First-principles data

MoSn2 in I4/mcm, No. 140; r²SCAN; net moment: 0.00 μB/atom
ZrTaOs2Si2 in Pmn21; r²SCAN; volume: 15.4 Å³/atom
YTa2N2 in P-3m1, No. 164; r²SCAN; volume: 13.5 Å³/atom
ZnB2Se4 in I-4; r2SCANh; net moment: 0.00 μB/atom
Cs4Co4O9 in P1, No. 1; r2SCAN+U; energy of formation: -1.30 eV/atom
ScPtIn in P-62m, No. 189, nonmagnetic calculation; r²SCAN; energy of formation: -1.03 eV/atom
AlPCl8 in P-4, No. 81; GGA-PBE; energy of formation: -1.08 eV/atom
KAc5Bi4S2 in P-3m1, No. 164; optB86b-vdW; energy of formation: -1.33 eV/atom